Calculated properties

| Formula | Symmetry | Case | experiment | Functional | Result |
|---|---|---|---|---|---|
| tetragonal strontium magnesium tungstate | - | - | optical gap 3.6 eV (onset of absorption, approximate) | HSE06 | calculated least direct gap 4.50 eV; calculated band gap with spin-orbit coupling 4.47 eV |
| Cs2ZnMn2TeF6 | C222_1 | - | - | HSE06 | calculated least direct gap 3.46 eV |
| Cm2Zr2O7 | Fd-3m | - | - | HSE06 | calculated least direct gap 4.23 eV; calculated band gap with spin-orbit coupling 3.67 eV |
| Ga2V2S5 | R3m | - | - | HSE06 | calculated least direct gap 1.63 eV |
| ZnMnO2 | R-3m | - | - | r²SCAN+U | calculated least direct gap 1.02 eV |
| RhC3O6 | R-3 | no spin | - | r²SCAN+rVV10 | calculated least direct gap 2.53 eV |
| Be2Nb2O7 | P-1 | - | - | PBEsol | calculated least direct gap 2.84 eV |
| Sr2ZnO3 | Pnma | - | - | r2SCAN | calculated least direct gap 3.29 eV |
| monazite-type calcium selenate | - | - | - | HSE06 | calculated least direct gap 4.48 eV; calculated band gap with spin-orbit coupling 4.48 eV |
| Rb2ScSbSe4 | R-3m | - | - | HSE06 | calculated least direct gap 2.03 eV |
| SnSb2O7 | Pnna | - | - | r²SCAN+rVV10 | calculated least direct gap 0.97 eV |
| Y5Mo2O12 | C2/m | - | - | HSE06 | calculated least direct gap 1.37 eV |